DFT results

1. ZrI₄ (space group No. 15), -0.75% (001) biaxial strain: PBE+D3(BJ) volume 38.8 Å³ per atom
2. NaNiAsO₄ (space group No. 148): PBE+U largest spin moment on one atom 1.790 μB
3. RhCo2Ni (space group Pmm2), +2.4% uniaxial strain along [010]: DFT-PBE longest distance from Co to its first shell of neighbours 2.605 Å, mean transverse strain -0.563 %
4. PdBi2MnO6 (space group C2/c): PBE+U formation energy -1.50 eV per atom
5. ZnAl₂SnO₆ (space group No. 164): DFT (r2SCAN) (remark: doubtful: it includes the strain energy of another functional's geometry) formation energy -2.36 eV per atom
6. ZrTe₂ (space group No. 164), +2.25% (0001) biaxial strain: PBE+D3(BJ) volume 29.3 Å³ per atom
7. GeTe (space group No. 194): rev-vdW-DF2 energy relative to the rocksalt structure 56.29 meV/atom
8. InAl₂P₃ (space group No. 156), uniaxially strained by -1% along [1-100]: LAK energy relative to the unstrained cell 0.895 meV/atom, uniaxial stress, positive in tension -1.242 GPa
9. CoI₂, sheet: hybrid DFT (HSE06) (remark: doubtful: this k-mesh is coarse for a metal) work function 5.20 eV
10. LiCo₄PBi₂ (space group No. 123): PET-OMat-S (machine-learned potential) elastic constant C11 101.0 GPa, elastic constant C12 62.88 GPa, elastic constant C13 25.68 GPa, elastic constant C33 103.5 GPa, elastic constant C44 -4.21 GPa
11. InGa2As3 (space group Imm2), at 0.5 GPa: PET-OMat-S (machine-learned potential) volume 25.4 Å³ per atom
12. ordered Ga₀.₅Al₀.₅As (space group No. 156): revTPSS volume 22.9 Å³ per atom